Calculations on KTlCl4(001) surface (I41/a) (11.3 Å thick layer) with HSE06 yield a mean distance to the closest neighbouring atom of 2.570 Å, a geometric slab thickness excluding atomic radii of 10.58 Å and a minimum interatomic distance of 2.428 Å. With PBEsol, we obtain for YAu8Al2(110) surface (C2/m) (12.1 Å thick layer) a density of states within about 0.2 eV of the Fermi energy of 0.350 states/eV per atom. With r2SCAN, we obtain for Zr4NbNi5Sn5 (R3m) a density of states within about 0.4 eV of the Fermi energy of 0.301 states/eV per atom. Calculations on Ni3Si4 (C2/m) with PET-OMat-S (machine-learned potential) yield an atomic volume of 13 Å^3/atom. With SevenNet-l3i5 (machine-learned potential), we obtain for CsKO8BrCl (R3m) an atomic volume of 19 Å^3/atom. With r2SCAN, we obtain for Au3Ag4(010) surface (Immm) (6.1 Å thick layer) a γ_surf of 1.1 J/m^2. With SOGGA, we obtain for Pd2Co2Ni2Si3 (Amm2) an atomic volume of 12 Å^3/atom. With LDA, we obtain for CdZn5Te6 (P-4m2) a calculated largest energy gap near the Fermi level of 0.820 eV and a calculated energy of the lowest unoccupied state relative to the highest occupied state of 0.820 eV.